wz-AlN with a cation-site In concentration of 33.3%, (0001) film, -2% epitaxial strain, one Al32In16N48 SQS supercell / DFT (LDA) (remark: the same calculation in r2SCAN+rVV10 missed its lab check) / electromechanical coupling factor kt²: 3.1 %
a-InGaZnO4 (cooling rate 270 K/ps), O atom (neighbours Ga at 1.84 Å (which has 4 O), Zn at 1.99 Å (4 O), Zn at 2.04 Å (4 O); 1.84 Å from the defect) at an O vacancy holding one H (charge +1; as H on metal; the missing O was bonded to 1 In and 2 Zn; nearest metals Zn at 1.8 Å, In at 2.2 Å, Zn at 2.3 Å, In at 2.8 Å and Ga at 3.1 Å) / HSE06 on r²SCAN geometries (remark: such values missed their lab check; a learned potential made the glass; includes a lasting rearrangement of the glass; the sign means little, as η is near 1) / nuclear quadrupole coupling constant C_Q of ¹⁷O: 2.75 MHz / asymmetry parameter of the nuclear quadrupole interaction: 0.92
wurtzite AlN alloyed with Ca and Ti at 8.33% and 8.33% of the cation sites, respectively, single-domain (0001) epitaxial film, -2% biaxial strain, alloy modeled by one Al40Ca4Ti4N48 SQS / DFT (r2SCAN) (remark: not checked against measurements) / stiffness matrix element C11: 364 GPa / stiffness matrix element C12: 160 GPa / stiffness matrix element C13: 120 GPa / stiffness matrix element C33: 346 GPa / stiffness matrix element C44: 93 GPa
the reaction CCCC* → CCC* + C* on Al-terminated Al3Ti(110) / r²SCAN+rVV10//rev-vdW-DF2 (remark: not checked against measurements) / ΔEr (each adsorbed species calculated separately): -0.90 eV
HCOOH adsorbate on molybdenum (110) with ethylbenzene preadsorbed at an areal density of 1.7 nm⁻², 1.75 nm² cell, PhEt: ethylbenzene / r²SCAN+rVV10//rev-vdW-DF2 (remark: the same calculation in rev-vdW-DF2 missed its lab check on clean surfaces; the search may have missed a lower arrangement of the layer; the clean surface's cell may differ in width) / E_ads − E_ads(clean surface), positive if weaker: -0.02 eV
HfAuGa (space group P-6m2), r2SCAN lattice parameters and atomic positions / hybrid DFT (HSE06) / a-axis ρ₀λ figure of merit in the constant-mean-free-path approximation: 42.5 ×10⁻¹⁶ Ω m² / product of bulk resistivity and electron mean free path for current along c, with constant mean free path: 43.8 ×10⁻¹⁶ Ω m² / ratio λ/⟨σ⟩ of mean free path to direction-averaged conductivity (constant λ): 42.9 ×10⁻¹⁶ Ω m²
gas-phase reaction Zr(N(CH3)2)3Cp → Zr(N(CH3)2)3 + Cp / rev-vdW-DF2//PBE0-D3(BJ) (remark: not checked against measurements) / ΔH_298K of reaction: 382.6 kJ/mol
OH-terminated amorphous Ta2O5 (4.7 OH nm⁻²), reaction SiMe2(NMe2)2 → SiMe2(NMe2)* + NMe2* (SiMe2(NMe2)2 = bis(dimethylamino)dimethylsilane), cell footprint 1.27 nm², gas pressure set to 10 Pa / transition-state theory on optB88-vdW//r²SCAN+rVV10 (remark: r2SCAN+rVV10 missed its lab check on sticking probabilities; one patch of a glass that a learned potential made; the product can fall back, so it assumes a further step that takes 1 s; the slab has a lower form; with estimated vibrations) / lg(r_net / s⁻¹) per site, competing pathways excluded, T = 150 °C: 1.0 / lg(r_net / s⁻¹) per site, competing pathways excluded, T = 250 °C: 0.2 / lg(r_net / s⁻¹) per site, competing pathways excluded, T = 350 °C: -2.2 / lg(r_net / s⁻¹) per site, competing pathways excluded, T = 450 °C: -3.9
tetragonal P42/nmc HfO2, coherent with the (101) plane of the polar phase at -2% biaxial strain, in its own most stable orientation / DFT (LDA) (remark: not checked against measurements) / short lattice constant of the pseudocubic cell: 4.878 Å / length of the middle pseudocubic axis: 5.028 Å / longest edge of the pseudocubic cell: 5.119 Å
FSG (SiOF) with 7 at.% F (modeled as Si36F8O68), reaction Si-F + H2O → Si-OH + HF of one molecule with one Si-F bond, at one 1.59 Å bond picked for a low transition state, with the attacked Si bonded to 1 F and 3 O, and the leaving F to 1 Si, in the product / r²SCAN+rVV10 (remark: the glass is a bond-switching model) / Si(attacked)–O(molecule) distance: 1.61 Å
the gas-phase dissociative ionization e⁻ + Cu(acac)(SMe2) → Cu(acac)⁺ + Me2S + 2 e⁻, acac: acetylacetonato / ωB97M-V//ωB97X-D3(BJ) (remark: not checked against measurements; the double hybrid and the other functionals disagree) / 0 K thermochemical limit for the reaction: 8.99 eV
GaN, niobium-for-gallium substitution (NbGa), total magnetic moment 0 μB for q = +2 and 1 μB for q = +1 / HISS + one-dimensional multiphonon theory with HSE06 coupling (remark: from an extrapolated curve; other routes probably dominate; such values missed their lab check badly, and real capture can be far faster) / direct multiphonon electron capture cross-section at 300 K, charge state +2: 7.1e-19 cm²
gas-phase reaction Hf(MeCp)2(CH3)2 + cyclo[CH2SiH2CH2SiH2] → Hf(CH2SiH2CH2SiH2CH3)(MeCp)2(CH3), second reactant: a molecular model of a carbosilane ring of two Si; surface modeled: a low-k organosilicate / ωB97X-D3(BJ) (remark: another of the model's groups binds in the highest saddle, which may lie too low) / ΔS‡ (298 K, 1 bar, singlet path, vs. separated reactants): -227.7 J/(mol K) / change in zero-point energy on going from the free reactants to the singlet transition state: 19.0 kJ/mol
bare Ru(0001), reaction MoCl5 → MoCl4* + Cl* at a full inhibitor layer of butylphosphonic acid (bound by BuPO3H2 → PC4H10O3* + ½ H2; 5.7 per nm²), 1.57 nm² cell / optB88-vdW//r²SCAN+rVV10 (remark: not checked against measurements; from a constrained structure, not a true saddle; the inhibitors move aside, over an unknown barrier; the reference layer relaxed to a lower form) / ETS − E(separated reactants): 4.27 eV / increase in TS energy caused by the inhibitor, relative to the uninhibited surface, each at its best site: 9.23 eV
theta-Al2O3, aluminum–oxygen divacancy (VAl–VO), charge 0, spin 1/2, on the Al site with 4 O at a mean 1.77 Å and the O site with 3 Al at a mean 1.83 Å, about Cs symmetry, nucleus: O with 4 Al at 1.81 to 2.03 Å, 2.61 Å from the atom with the most spin, mean of 2 alike / PBEsol on HSE06 geometries / isotropic hyperfine parameter a for ¹⁷O: -5.20 MHz / b(¹⁷O) in A∥ = a + 2b: -6.70 MHz / ¹⁷O NQCC: -0.91 MHz / Voronoi atomic spin population ρ: 0.039 electrons
RhSi (space group Pnma), (111) facet, outer planes as cut: Si/Rh/Rh/Si at depths of 0.0/0.8/1.1/1.9 Å, axes: 5.6 × 3.1 × 6.4 Å / RPBE//rev-vdW-DF2 (remark: not checked against measurements; the surface reconstructs far from this termination) / workfunction: 4.64 eV
reaction Sc(cyclo[CCHCHCHCH])(Cp)* → Sc(Cp)* + cyclo[CCHCHCHCH]* on Al/Sc-terminated Al3Sc(111) / rev-vdW-DF2 (remark: DFT didn't follow the whole path) / TS Sc···C distance (bond cleavage): 3.39 Å / ν‡ (magnitude of the imaginary frequency, fixed slab): 86 cm⁻¹ / transition-state net Bader charge of the adsorbate: -0.69 e / zero-point vibrational energy correction to the forward reaction barrier: -0.01 eV
the gas-phase dissociative electron attachment e⁻ + SiH3Ph → SiH3⁻ + Ph / ωB97M-V//ωB97X-D3(BJ) (remark: not checked against measurements) / 0 K thermochemical limit for the reaction: 2.75 eV
amorphous Si3N4 with surface densities of 4.3 NH2 and 4.3 NH per nm², dimethylbis(methylcyclopentadienyl)hafnium adsorbed on a full inhibitor layer of acetylacetone (enol) (bound by Hacac + NH2* → C5H7O2* + NH3; 3.4 per nm²), cell footprint 1.16 nm², gas pressure set to 10 Pa / transition-state theory on HSE06-D3(BJ)//r²SCAN+rVV10 (remark: not checked against measurements; one patch of a glass that a learned potential made; the slab has a lower form; with estimated vibrations) / log10(equilibrium coverage) of the molecularly adsorbed species at 250 °C, as a fraction of sites and with reactions neglected: -7.7
Rh (space group Fm-3m), isolated 1.76 nm thick (111) slab, slab of 8 atomic layers, ordered F adlayer (8 atoms/nm²) on the top surface / RPBE on rescaled r²SCAN geometries (remark: this method missed its lab check on elements' work functions) / electron work function W, mean of the top and bottom sides: 5.77 eV
F substituting for Se in free-standing monolayer 1T-PtSe2 / hybrid DFT (HSE06) (remark: such sites, shapes and spins missed their lab check) / dNN(F–Pt), q = -1: 2.02 Å / Bader partial charge on the F atom, cell charge -1: -0.69 e
surface reaction H2O(ads) + O(ads) → 2 OH(ads) on N/Ti-terminated TiN(100) / harmonic transition-state theory on RPBE//rev-vdW-DF2 / log10 kb (s⁻¹ per site, unit coverages) at 300 °C: 7.2
amorphous SiO2 with a surface OH density of 4.1 nm⁻², C atom (in CH3; bonded to 3 H, and to O of the surface) of reacted CH2 (turned into CH3 (with H from the slab, on O)), adsorption density 0.69 nm⁻² / PBEsol ΔSCF on r²SCAN+rVV10 geometries (remark: its lab check passed, but had no case like this; one small patch, and a learned potential made the glass; the surface is metastable, as it has a lower form; other products may be lower) / C 1s core-level binding energy (CLBE, from the surface's pre-adsorption vacuum level, aligned to one measured peak): 292.35 eV
1L SnSe2 sliding on 1L HfSe2 in parallel orientation from AbC-AbC to AbC-BcA stacking, sites labeled bottom to top, uppercase for anions and lowercase for cations, strained to the same lattice parameter / DFT (LDA) (remark: not checked against measurements) / a: 3.721 Å / change in the electrostatic potential step (top vacuum minus bottom vacuum): -60.9 mV / 2D switchable OOP polarization (half the absolute change in dipole moment per area): 0.270 pC/m / sliding barrier (out of AbC AbC stacking): 31.70 meV per unit cell / sliding barrier per area (out of AbC AbC stacking): 2.643 meV/Å² / sliding barrier (out of AbC BcA stacking): 4.50 meV per unit cell